Simulation summary

We ran r²SCAN+rVV10 on the band of the antisymmetric Si-O stretch of O bonded to two Si (one mode per cell) at the reacting site before the step O-SiMe3* + ZrCp(NMe2)3 → O-Zr(C5H5)(NMe2)2* + SiMe3(NMe2) (earlier: SiMe3(NMe2) binds at O-H and loses NMe2 as HNMe2) on α-cristobalite SiO2(101) with a single-silanol density of 4.9 nm⁻² (simulation cell of 1.6 nm²) (remark: such values missed their lab check in r2SCAN+rVV10) and found that its harmonic wavenumber is 1084 cm-1 and its harmonic wavenumber with D in place of H is 1084 cm-1.